Relaxed structures from a DFT study of these cases:
- N on O's site with added H near the interface of amorphous Al2O3 on amorphous In3GaZn2O8
- N on O's site near the interface of amorphous Al2O3 on amorphous In3GaZn2O8

They can include metastable forms and reference structures, such as a clean host or a free molecule. Learned potentials proposed many of the starting structures, and made any amorphous part.

A periodic cell (Al52Ga10HIn30NO157Zn20, charge +3, net moment 1 μB), relaxed in r2SCAN:
271
Lattice="11 0 0 0 11 0 0 0 26.1985" pbc="T T T"
O 0.284 10.047 0.223
In 8.233 3.36 0.345
O 7.511 9.378 0.278
In 2.533 3.785 0.541
Zn 6.777 0.142 0.673
Zn 3.488 0.4 0.696
O 5.55 7.117 0.661
O 9.148 5.081 0.889
Ga 5.741 5.22 1.035
In 9.382 9.056 1.046
In 10.992 6.018 1.075
In 3.46 7.418 1.112
O 5.954 3.134 1.194
O 1.295 7.688 1.2
O 3.851 5.208 1.38
Zn 10.972 2.597 1.589
O 3.211 9.727 1.659
O 3.221 2.137 1.836
O 9.129 2.201 1.859
Zn 1.304 9.639 1.94
O 0.866 4.248 2.225
O 5.871 0.121 2.372
O 9.639 7.323 2.373
O 0.819 0.877 2.506
Zn 8.49 5.59 2.623
O 8.916 10.33 2.698
In 5.239 2.087 2.847
O 6.576 5.665 2.754
O 3.799 7.296 3.21
Ga 10.378 0.161 3.421
Ga 2.309 1.604 3.383
Zn 4.061 5.269 3.353
In 4.247 9.543 3.44
Zn 8.736 2.652 3.663
O 0.269 9.468 3.704
O 9.359 4.486 4.035
In 7.256 10.636 4.007
O 3.699 0.588 4.109
Ga 10.144 7.9 4.053
O 6.075 8.957 4.092
O 7.016 1.823 4.174
O 4.726 3.65 4.205
In 0.562 4.535 4.305
In 6.576 6.984 4.49
O 9.93 1.351 4.714
O 1.704 2.67 4.745
O 2.567 5.245 4.671
Zn 2.386 7.182 4.689
O 0.402 6.808 4.826
O 8.568 7.779 4.996
O 3.066 8.995 5.174
Zn 1.239 9.65 5.437
O 6.915 5.08 5.65
In 6.22 3.067 5.656
Zn 3.697 0.489 6.101
In 3.203 3.954 6.104
In 8.914 4.762 6.142
O 7.707 10.496 6.111
Zn 1.099 1.823 6.369
O 10.949 4.384 6.37
O 5.707 7.252 6.383
O 4.485 2.249 6.503
O 1.868 0.02 6.64
In 9.147 0.948 6.6
O 10.609 9.568 6.561
O 8.079 2.857 6.753
Zn 0.171 6.275 6.904
O 2.674 7.008 6.871
In 4.224 8.491 6.933
In 8.749 8.577 7.001
Zn 6.033 5.662 7.361
O 9.27 6.482 7.459
O 4.594 10.452 7.513
O 2.084 3.003 7.657
O 10.877 1.254 7.787
N 1.691 6.954 7.789
O 4.375 4.664 7.887
Ga 0.527 10.393 8.045
In 6.542 10.767 8.195
O 8.365 0.735 8.532
O 7.311 8.804 8.473
In 4.007 2.578 8.609
O 5.941 1.766 8.859
In 7.756 2.846 8.94
O 6.921 4.88 8.938
In 0.403 3.065 9.05
O 3.93 8.286 9.074
O 10.067 9.523 9.118
Zn 8.707 5.736 9.227
O 9.526 3.943 9.424
H 4.685 7.775 9.527
O 1.66 10.014 9.495
Zn 2.193 7.354 9.624
In 3.821 10.264 9.866
O 3.183 1.242 9.97
In 4.922 5.168 9.982
In 9.273 0.197 10.331
O 5.96 10.366 10.344
O 1.769 3.786 10.424
O 5.648 7.024 10.43
Ga 10.335 8.289 10.474
O 10.755 1.614 10.563
O 8.822 7.125 10.603
In 7.112 8.468 10.551
Zn 1.388 0.571 10.657
O 4.646 3.276 10.666
O 0.691 7.17 10.84
Zn 5.924 1.596 10.918
O 7.911 1.784 10.932
O 3.234 6.24 10.943
Ga 2.993 2.774 11.514
O 9.711 9.608 11.715
In 1.496 5.382 11.891
O 3.678 9.543 11.935
In 9.289 2.93 11.95
In 4.443 7.501 12.157
O 2.078 1.314 12.299
O 10.572 4.508 12.415
Zn 8.941 6.059 12.353
O 7.884 4.496 12.524
O 6.308 8.524 12.56
O 5.237 1.24 12.68
O 2.873 4.064 12.831
Zn 5.468 10.343 12.784
O 10.015 1.434 13.312
Ga 9.952 9.028 13.452
Ga 0.846 1.423 13.623
O 8.809 7.55 13.574
In 2.457 9.441 13.631
O 0.632 8.364 13.784
O 3.481 7.54 13.938
O 1.021 5.669 14.133
Ga 5.84 2.095 14.162
O 5.635 3.931 14.19
Al 7.468 4.246 14.239
Al 10.935 4.324 14.18
O 7.662 2.434 14.429
Zn 3.791 4.493 14.364
O 1.289 10.919 14.546
In 7.098 8.368 14.552
O 6.286 10.316 14.611
O 0.865 2.921 14.673
O 9.379 9.959 14.923
O 9.382 4.586 14.957
Al 0.728 7.11 15.036
In 9.081 1.098 15.229
O 7.222 5.736 15.315
O 3.055 9.38 15.681
Al 3.637 7.637 15.836
O 5.191 1.537 15.851
O 3.999 5.761 15.877
O 10.193 7.251 15.935
O 5.574 7.663 15.918
Al 8.904 6.008 15.976
Al 6.074 0.009 16.207
O 2.954 3.519 16.239
O 1.928 6.936 16.269
Al 1.797 10.504 16.256
Al 5.715 5.826 16.374
Al 9.713 8.951 16.396
Al 1.176 2.655 16.462
O 8.027 8.382 16.609
O 10.34 2.08 16.653
Al 2.333 5.199 16.666
O 7.736 0.376 16.753
O 1.999 1.142 16.826
Al 4.484 2.834 16.9
O 0.27 9.704 16.926
O 0.591 4.324 17.009
O 5.689 4.143 17.167
Al 9.714 3.562 17.415
O 5.451 9.836 17.367
O 8.815 5.13 17.511
Al 6.468 8.254 17.478
O 7.979 2.849 17.821
O 3.849 7.749 17.86
O 6.547 6.379 17.951
Al 7.195 4.421 18.1
O 2.551 10.252 18.174
Al 7.831 1.189 18.322
Al 4.05 9.405 18.337
O 4.147 2 18.396
O 2.503 5.291 18.421
Al 2.48 1.124 18.662
Al 0.795 9.594 18.652
O 1.357 2.558 18.767
Al 2.671 6.956 18.913
Al 1.066 4.362 19.059
O 6.402 0.582 19.18
O 10.125 3.473 19.194
O 1.282 7.985 19.166
O 6.757 8.539 19.232
O 10.084 9.063 19.217
O 9.261 0.842 19.322
O 0.73 0.179 19.527
Al 10.817 1.824 19.503
O 10.98 5.726 19.463
Al 7.146 6.806 19.671
Al 4.99 1.537 19.915
O 7.424 4.726 19.857
Al 10.607 7.419 19.9
Al 9.362 5.03 19.963
O 8.857 6.8 20.02
O 4.465 9.367 20.137
Al 9.401 10.314 20.227
Al 6.312 9.986 20.288
O 3.281 0.881 20.362
O 3.372 6.778 20.522
O 1.809 4.277 20.847
O 5.804 2.844 20.91
O 5.87 6.401 20.863
O 7.906 10.183 21.07
O 0.366 1.867 21.243
Al 6.045 4.646 21.275
Al 4.751 7.767 21.277
Al 0.874 0.154 21.41
O 5.479 0.362 21.396
O 2.017 9.809 21.547
Al 3.717 10.494 21.458
Al 2.885 5.48 21.598
O 0.076 7.406 21.627
O 9.702 4.65 21.67
O 10.345 10.35 21.703
Al 1.345 3.047 22.016
O 6.086 8.777 21.978
Al 6.371 1.701 22.216
O 4.302 4.575 22.194
Al 1.643 8.113 22.372
Al 0.071 5.71 22.518
O 8.065 2.132 22.602
O 3.556 8.216 22.592
Al 7.51 9.499 22.644
O 7.095 4.761 22.797
O 1.837 6.265 22.773
Al 8.657 3.862 22.851
O 2.718 2.356 22.952
O 0.594 3.978 23.245
O 3.874 10.863 23.3
O 0.894 0.386 23.431
Al 10.41 9.96 23.404
Al 4.076 3.366 23.468
O 8.94 8.826 23.468
O 6.988 10.974 23.622
O 5.528 2.35 23.658
Al 2.537 0.827 23.851
O 10.006 5.85 23.941
O 0.698 8.773 23.867
Al 8.339 1.275 24.181
Al 6.504 5.665 24.223
O 4.971 6.387 24.158
Al 4.076 7.84 24.21
Al 5.319 10.729 24.311
Al 9.233 7.312 24.407
O 9.191 3.328 24.5
O 9.72 0.234 24.567
Al 10.895 3.917 24.825
O 7.534 7.011 24.837
O 5.316 9.038 24.831
Al 0.381 0.649 25.343
O 3.956 3.368 25.255
O 2.762 8.002 25.374
O 2.196 0.719 25.543
O 7.378 1.689 25.639
Al 5.617 2.578 25.572
O 6.516 4.49 25.564
Al 0.992 8.41 25.611
O 5.086 0.729 25.786
O 0.209 2.375 25.849
O 1.012 4.909 25.817
O 10.232 7.711 25.832
Al 6.494 8.117 25.792

A periodic cell (Al52Ga10HIn30NO157Zn20, charge +4), relaxed in r2SCAN:
271
Lattice="11 0 0 0 11 0 0 0 26.1985" pbc="T T T"
O 0.288 10.044 0.233
O 7.523 9.362 0.285
In 8.257 3.333 0.352
In 2.552 3.783 0.545
Zn 6.778 0.115 0.679
Zn 3.482 0.389 0.685
O 5.581 7.112 0.678
O 9.169 5.045 0.931
Ga 5.766 5.216 1.041
In 9.395 9.05 1.045
In -0.001 6.02 1.073
In 3.48 7.407 1.082
O 5.983 3.105 1.208
O 1.312 7.686 1.21
O 3.877 5.199 1.386
Zn 10.988 2.602 1.583
O 3.226 9.725 1.665
O 3.248 2.121 1.834
O 9.156 2.164 1.874
Zn 1.319 9.642 1.94
O 0.898 4.241 2.229
O 5.896 0.028 2.41
O 9.647 7.315 2.377
O 0.835 0.877 2.499
Zn 8.519 5.555 2.664
O 8.928 10.3 2.725
In 5.263 2.029 2.835
O 6.595 5.661 2.78
O 3.858 7.309 3.162
Ga 10.387 0.174 3.409
Ga 2.325 1.596 3.372
Zn 4.113 5.259 3.355
In 4.292 9.539 3.426
Zn 8.761 2.637 3.669
O 0.287 9.485 3.723
Ga 10.154 7.919 4.043
O 3.704 0.566 4.106
O 9.387 4.456 4.078
In 7.293 10.588 4.056
O 7.04 1.775 4.174
O 4.744 3.617 4.177
In 0.593 4.536 4.292
O 6.01 8.997 4.401
In 6.612 6.963 4.51
Zn 2.417 7.186 4.534
O 9.977 1.347 4.732
O 2.614 5.268 4.693
O 1.737 2.657 4.752
O 0.446 6.825 4.778
O 8.575 7.828 4.989
O 3.101 8.912 5.192
Zn 1.304 9.618 5.423
In 6.243 3.084 5.601
O 7.011 5.068 5.677
Zn 3.728 0.514 6.085
In 3.193 3.903 6.082
O 7.854 10.468 6.144
In 8.985 4.694 6.232
O 5.412 6.95 6.225
Zn 1.134 1.744 6.354
O 0.045 4.46 6.353
O 4.524 2.265 6.503
In 9.147 1.025 6.619
O 8.043 2.833 6.748
O 10.857 9.182 6.673
O 1.927 10.964 6.651
Zn 0.143 6.379 6.807
In 4.448 8.562 6.834
O 2.614 7.094 6.962
In 8.806 8.594 7.032
Zn 6.019 5.565 7.36
O 9.282 6.513 7.445
O 4.695 10.495 7.452
O 2.074 2.946 7.649
O 10.902 1.131 7.743
N 1.692 7.047 7.773
O 4.298 4.658 7.905
Ga 0.556 10.303 8.052
In 6.604 10.784 8.221
O 7.21 8.737 8.382
O 8.381 0.781 8.569
In 3.998 2.555 8.6
O 5.938 1.77 8.907
In 7.745 2.877 8.96
In 0.4 3.026 9.048
O 9.547 3.978 9.024
O 6.877 4.881 8.968
O 3.976 8.302 8.955
O 9.995 9.54 9.1
Zn 8.685 5.743 9.189
H 4.671 7.759 9.459
O 1.68 9.843 9.514
Zn 2.12 7.673 9.688
In 3.895 10.234 9.838
O 3.18 1.15 9.878
In 4.775 5.194 9.963
O 6.011 10.344 10.338
In 9.297 0.254 10.368
O 1.739 3.836 10.406
O 5.582 7.008 10.426
O 10.864 1.54 10.499
Ga 10.223 8.299 10.46
In 7.058 8.436 10.516
Zn 1.467 0.514 10.64
O 8.745 7.108 10.585
O 4.568 3.282 10.662
O 0.572 7.162 10.762
Zn 5.898 1.637 10.92
O 7.916 1.85 10.943
O 3.121 6.36 10.884
Ga 2.933 2.873 11.541
O 9.631 9.612 11.706
In 1.395 5.437 11.832
O 3.672 9.546 11.911
In 4.408 7.487 12.161
O 2.11 1.369 12.279
In 8.995 2.885 12.329
O 10.439 4.431 12.384
Zn 8.897 6.062 12.352
O 7.723 4.591 12.578
O 6.28 8.5 12.558
O 5.279 1.224 12.674
O 2.865 4.208 12.803
Zn 5.485 10.324 12.78
O 10.013 1.326 13.319
Ga 9.921 9.049 13.445
Ga 0.85 1.444 13.589
O 8.795 7.559 13.572
In 2.466 9.465 13.635
O 0.62 8.423 13.76
O 3.464 7.553 13.944
O 0.901 5.741 13.997
Al 10.879 4.36 14.141
Ga 5.843 2.076 14.166
O 7.709 2.456 14.306
O 5.595 3.897 14.279
Al 7.383 4.316 14.296
Zn 3.758 4.513 14.383
O 1.328 10.968 14.536
O 0.832 2.961 14.622
In 7.071 8.349 14.555
O 6.29 10.316 14.617
O 9.332 4.617 14.946
O 9.369 9.955 14.938
Al 0.705 7.14 14.986
In 9.091 1.07 15.263
O 7.184 5.78 15.353
O 3.042 9.39 15.685
Al 3.615 7.645 15.845
O 5.215 1.542 15.857
O 3.987 5.775 15.899
O 10.193 7.265 15.922
O 5.553 7.684 15.943
Al 8.885 6.046 15.991
Al 6.07 0.001 16.218
O 2.947 3.53 16.211
O 1.901 6.915 16.21
Al 1.797 10.528 16.26
Al 1.163 2.675 16.416
Al 5.685 5.855 16.428
Al 9.713 8.95 16.409
O 10.335 2.106 16.627
O 8.027 8.361 16.613
Al 2.315 5.206 16.68
O 7.731 0.387 16.757
O 1.981 1.172 16.825
Al 4.484 2.85 16.893
O 0.266 9.724 16.921
O 0.585 4.332 16.982
O 5.682 4.159 17.19
Al 9.719 3.584 17.418
O 5.446 9.841 17.382
O 8.809 5.148 17.511
Al 6.471 8.267 17.494
O 7.98 2.861 17.804
O 3.809 7.759 17.856
O 6.536 6.396 17.98
Al 7.197 4.431 18.114
O 2.544 10.275 18.165
Al 7.827 1.207 18.331
Al 4.035 9.413 18.342
O 4.141 2.015 18.387
O 2.489 5.301 18.428
Al 2.475 1.146 18.662
Al 0.789 9.607 18.651
O 1.353 2.573 18.79
Al 2.66 6.962 18.935
Al 1.069 4.367 19.092
O 6.398 0.597 19.179
O 10.12 3.483 19.195
O 1.276 7.999 19.169
O 6.764 8.553 19.243
O 10.076 9.069 19.207
O 9.26 0.854 19.321
O 0.724 0.187 19.533
Al 10.816 1.835 19.519
O 10.979 5.732 19.471
Al 7.149 6.82 19.691
Al 4.986 1.55 19.912
O 7.431 4.729 19.868
Al 10.606 7.429 19.909
Al 9.362 5.037 19.982
O 8.859 6.808 20.038
O 4.462 9.371 20.137
Al 9.4 10.322 20.226
Al 6.311 9.998 20.295
O 3.284 0.89 20.357
O 3.376 6.777 20.53
O 5.804 2.85 20.912
O 1.815 4.285 20.863
O 5.873 6.405 20.877
O 7.907 10.197 21.073
O 0.364 1.871 21.255
Al 6.048 4.65 21.286
Al 4.753 7.774 21.278
Al 0.872 0.156 21.417
O 5.478 0.368 21.396
Al 3.719 10.505 21.458
Al 2.895 5.484 21.619
O 0.085 7.406 21.633
O 2.022 9.816 21.552
O 9.707 4.65 21.685
O 10.346 10.345 21.702
Al 1.354 3.045 22.026
O 6.088 8.784 21.975
Al 6.373 1.705 22.213
O 4.31 4.576 22.212
Al 1.65 8.117 22.379
Al 0.085 5.708 22.527
O 8.069 2.123 22.61
O 3.563 8.214 22.595
Al 7.518 9.494 22.642
O 7.099 4.753 22.807
O 1.847 6.272 22.788
Al 8.66 3.851 22.858
O 2.728 2.35 22.955
O 0.61 3.98 23.252
O 3.88 10.86 23.305
O 0.894 0.387 23.431
Al 10.413 9.955 23.404
Al 4.086 3.357 23.478
O 8.947 8.816 23.467
O 6.994 10.96 23.63
O 5.538 2.34 23.667
Al 2.538 0.82 23.851
O 0.703 8.775 23.873
O 10.034 5.846 23.961
Al 8.333 1.249 24.181
Al 6.514 5.652 24.236
O 4.982 6.384 24.186
Al 4.086 7.838 24.209
Al 5.325 10.722 24.315
Al 9.247 7.306 24.408
O 9.195 3.338 24.509
O 9.722 0.223 24.571
Al 10.899 3.931 24.827
O 7.55 6.997 24.841
O 5.325 9.03 24.838
Al 0.379 0.652 25.341
O 3.973 3.356 25.265
O 2.768 8.004 25.37
O 2.194 0.717 25.541
O 7.389 1.669 25.648
Al 5.633 2.566 25.582
O 6.53 4.479 25.582
Al 0.999 8.411 25.614
O 5.099 0.714 25.802
O 0.208 2.377 25.848
O 1.027 4.907 25.828
O 10.245 7.703 25.838
Al 6.508 8.104 25.788

A periodic cell (Al52Ga10HIn30NO157Zn20), relaxed in r2SCAN:
271
Lattice="11 0 0 0 11 0 0 0 26.1985" pbc="T T T"
O 7.538 9.479 0.241
O 0.333 10.071 0.21
In 8.233 3.525 0.404
In 2.55 3.742 0.644
O 5.539 7.162 0.621
Zn 6.941 0.245 0.814
Zn 3.596 0.343 0.774
O 9.224 5.191 1.004
Ga 5.723 5.27 1.051
In 3.464 7.453 1.106
In 9.393 9.112 1.081
O 5.965 3.191 1.156
O 1.312 7.733 1.161
O 3.846 5.216 1.414
In 0.089 6.027 1.431
Zn 0.042 2.424 1.63
O 9.174 2.244 1.712
O 3.27 9.673 1.73
O 3.282 2.041 1.911
Zn 1.336 9.716 1.964
O 1.035 3.978 2.28
O 5.85 0.118 2.421
O 9.439 7.499 2.411
O 0.864 0.798 2.565
O 8.849 10.53 2.565
Zn 8.454 5.736 2.713
In 5.317 2.12 2.805
O 6.523 5.629 2.753
O 3.945 7.246 3.167
Zn 4.11 5.186 3.42
Ga 10.323 0.102 3.501
Ga 2.336 1.549 3.481
Zn 8.85 2.738 3.534
O 0.558 6.51 3.62
O 0.237 9.45 3.631
In 4.287 9.469 3.558
O 7.147 1.974 3.944
O 9.427 4.512 4.006
Ga 10.182 7.741 4.124
In 7.264 10.705 4.148
O 4.69 3.528 4.218
O 6.159 8.926 4.18
O 3.587 0.408 4.258
In 0.633 4.426 4.326
Zn 2.305 7.132 4.282
O 10.032 1.511 4.598
In 6.4 6.889 4.562
O 2.64 5.296 4.835
O 1.762 2.562 4.912
O 8.522 7.125 5.011
O 2.938 8.755 5.154
Zn 1.169 9.499 5.385
In 6.31 2.862 5.649
O 8.833 10.164 5.578
O 6.826 4.984 5.686
O 10.823 8.107 5.895
O 6.338 0.493 5.984
Zn 4.305 0.473 6.054
In 8.938 5.012 6.054
In 3.152 3.882 6.177
O 0.073 4.822 6.307
O 5.201 6.978 6.293
In 9.177 1.049 6.469
Zn 1.214 1.555 6.576
O 4.497 2.358 6.62
O 8.147 2.955 6.747
In 8.864 8.402 6.853
O 1.21 10.621 6.921
Zn 0.464 6.539 7.034
In 3.824 8.218 7.109
Zn 5.847 5.488 7.317
O 10.639 1.926 7.565
O 9.358 6.434 7.65
O 4.319 10.246 7.591
O 2.112 2.89 7.745
N 1.842 7.664 7.867
In 6.434 10.748 7.995
O 4.184 4.727 8.112
O 7.224 8.764 8.087
Ga 0.927 9.31 8.171
O 8.359 0.558 8.365
In 3.991 2.541 8.705
O 10.169 9.17 8.829
O 5.954 1.727 8.895
In 7.804 2.754 8.854
O 6.841 4.801 8.914
In 0.369 3.11 9.064
Zn 8.626 5.612 9.229
O 4.475 8.046 9.334
Zn 2.416 6.999 9.536
O 9.45 3.884 9.695
O 3.216 0.973 9.824
In 3.957 10.058 9.844
O 1.667 9.777 9.942
In 6.591 8.215 10.025
In 9.327 0.066 10.117
In 4.966 5.123 10.083
O 6.067 10.295 10.227
O 10.806 1.458 10.431
O 1.791 3.825 10.418
O 8.518 7.17 10.447
Ga 10.136 8.045 10.359
Zn 1.508 0.692 10.635
H 1.442 9.054 10.556
O 4.598 3.187 10.735
O 0.636 7.093 10.748
Zn 5.989 1.481 10.886
O 7.984 1.649 10.854
O 3.252 6.202 11.016
O 6.061 6.45 11.223
O 9.857 9.529 11.527
Ga 2.982 2.935 11.633
In 9.296 2.904 11.832
In 1.382 5.404 11.912
O 3.674 9.52 11.976
Zn 7.905 6.326 12.172
In 4.461 7.468 12.23
O 2.158 1.423 12.318
O 10.848 4.023 12.458
O 8.005 4.482 12.628
O 6.228 8.596 12.61
O 5.322 1.223 12.679
Zn 5.487 10.347 12.778
O 2.888 4.227 12.909
O 10.059 1.404 13.318
Ga 9.913 8.979 13.304
O 8.69 7.574 13.495
Ga 0.88 1.471 13.613
In 2.466 9.442 13.659
O 0.612 8.4 13.768
O 0.838 5.7 14.046
O 3.431 7.519 13.986
Ga 5.898 2.031 14.195
O 5.69 3.879 14.236
Al 10.943 4.223 14.19
Al 7.535 4.184 14.301
Zn 3.884 4.513 14.414
O 7.705 2.386 14.487
In 7.101 8.5 14.549
O 1.371 10.974 14.557
O 6.319 10.437 14.666
O 0.949 2.9 14.761
O 9.403 9.933 14.824
Al 0.721 7.115 14.989
O 9.444 4.463 15.113
In 9.167 1.077 15.222
O 7.278 5.692 15.356
O 3.066 9.379 15.72
Al 3.646 7.636 15.849
O 5.244 1.57 15.926
O 4.051 5.78 15.93
O 10.186 7.265 15.894
O 5.616 7.686 15.93
Al 8.953 5.979 15.985
O 1.925 6.897 16.222
Al 6.143 0.06 16.284
O 3.013 3.538 16.299
Al 9.742 8.978 16.319
Al 1.832 10.534 16.266
Al 5.772 5.861 16.403
Al 1.236 2.655 16.527
O 8.058 8.474 16.612
O 10.401 2.062 16.708
Al 2.37 5.204 16.705
O 7.828 0.389 16.789
O 2.07 1.15 16.878
O 0.281 9.739 16.925
Al 4.541 2.867 16.957
O 0.643 4.339 17.035
O 5.733 4.184 17.224
Al 9.771 3.603 17.364
O 5.484 9.856 17.393
Al 6.524 8.291 17.486
O 8.875 5.184 17.568
O 8.036 2.893 17.809
O 3.852 7.762 17.868
O 6.603 6.428 17.966
Al 7.254 4.455 18.125
O 2.583 10.268 18.214
Al 7.905 1.238 18.336
Al 4.079 9.416 18.35
O 4.201 2.043 18.457
O 2.536 5.322 18.457
Al 2.535 1.148 18.714
Al 0.821 9.643 18.667
O 1.423 2.598 18.788
Al 2.694 6.985 18.951
Al 1.087 4.397 19.083
O 6.458 0.631 19.166
O 10.19 3.518 19.17
O 1.31 8.025 19.158
O 6.806 8.576 19.244
O 10.132 9.122 19.265
O 9.313 0.906 19.363
O 0.022 5.785 19.445
O 0.778 0.234 19.549
Al 10.871 1.876 19.52
Al 7.188 6.844 19.692
O 7.474 4.765 19.875
Al 9.413 5.067 19.94
Al 10.641 7.468 19.907
Al 5.061 1.578 19.972
O 8.899 6.84 20.034
O 4.509 9.395 20.142
Al 6.357 10.029 20.288
Al 9.454 10.379 20.264
O 3.328 0.917 20.406
O 3.401 6.817 20.556
O 1.808 4.34 20.901
O 5.904 6.429 20.869
O 5.89 2.87 20.969
O 7.947 10.243 21.074
O 0.417 1.93 21.264
Al 6.11 4.673 21.319
Al 4.797 7.802 21.302
O 5.545 0.401 21.387
Al 0.931 0.218 21.459
O 2.054 9.851 21.546
Al 3.769 10.518 21.484
O 9.811 4.662 21.625
Al 2.913 5.526 21.644
O 0.122 7.462 21.623
O 10.39 10.428 21.736
O 6.138 8.82 21.973
Al 1.341 3.122 22.089
O 4.333 4.604 22.204
Al 6.481 1.711 22.306
Al 1.672 8.181 22.393
Al 0.078 5.782 22.521
O 3.593 8.293 22.592
O 8.144 2.308 22.689
Al 7.526 9.6 22.662
O 7.153 4.875 22.829
O 1.853 6.326 22.807
O 2.734 2.435 23.003
Al 8.792 4.113 22.971
O 0.605 4.066 23.337
O 3.953 10.934 23.297
O 0.987 0.441 23.432
Al 10.42 10.017 23.434
Al 4.113 3.424 23.513
O 8.946 8.917 23.476
O 6.997 0.102 23.572
O 5.558 2.411 23.687
O 9.781 5.904 23.767
Al 2.622 0.881 23.882
O 0.714 8.826 23.864
O 4.959 6.436 24.088
Al 6.51 5.768 24.24
Al 4.099 7.907 24.219
Al 8.514 1.518 24.263
Al 9.203 7.393 24.423
Al 5.38 10.804 24.354
O 9.804 0.334 24.573
O 9.31 3.37 24.601
O 7.508 7.122 24.846
O 5.34 9.1 24.824
Al 0.038 3.859 24.971
O 3.974 3.396 25.296
Al 0.504 0.613 25.368
O 2.773 8.042 25.352
O 2.323 0.629 25.559
Al 5.653 2.591 25.595
O 6.556 4.607 25.578
Al 0.981 8.412 25.628
O 7.431 1.792 25.657
O 5.157 0.77 25.829
O 10.225 7.776 25.802
Al 6.506 8.218 25.834
O 0.429 2.338 25.865
O 0.991 4.958 25.975
